Simulation summary

Calculations on the complex formed by a W-for-Mo substitution and a missing S atom in 2H-MoS2 (2H polytype, at the measured lattice, charge 0, atom: W with 5 S at 2.36 to 2.39 Å, part of the defect) with r2SCAN ΔSCF (remark: such values missed their lab check, which had only other elements) yield a W 4f core-level binding energy shift relative to substitutional W on the Mo site in charge state 0 of -0.11 eV, an initial-state contribution to the W 4f core-level shift relative to substitutional W on the Mo site in charge state 0 of -0.02 eV and a W 4f XPS shift due to final-state effects (referenced to tungsten substituting for molybdenum in the 0 charge state) of -0.09 eV.
Calculations on a W atom (bonded to 1 H at 1.88 Å and 5 Se at 2.49 to 2.53 Å; bonded to the added H; 3.1 Å into the monolayer WSe2 from the other interface) at a Se vacancy with added 2 H (charge -1; spin moment 1 μB; 2.0 Å into the monolayer WSe2 from the interface) in a stack of HfO2 (amorphous) on WSe2 (monolayer) with PBEsol ΔSCF on HSE06+D3(BJ) geometries (remark: atoms' shifts narrowly missed their lab check; one small model of the interface; the mean of any spin-split line) yield a defect-induced shift in the W 4f binding energy of the same atom of -0.56 eV.
Calculations on the complex formed by a La-for-Hf substitution and a W-for-Hf substitution in m-HfO2 (charge +1, atom: W with 7 O at 1.86 to 2.24 Å, part of the defect) with HSE06 ΔSCF on r2SCAN geometries (remark: such values missed their lab check, which had only other elements) yield a W 4f core-level binding energy shift relative to substitutional W on the Hf site in charge state +2 of -0.36 eV.
With PBEsol ΔSCF on r2SCAN geometries, we obtain for La on Hf's site next to W on Hf's site in HfZrO4 in Pc (polar orthorhombic phase, Hf and Zr in alternate (001) planes, charge +1, atom: W with 7 O at 1.81 to 2.23 Å, part of the defect) (remark: such values missed their lab check, which had only other elements) a W 4f core-level binding energy shift relative to substitutional W on the Hf site in charge state +2 of -0.16 eV.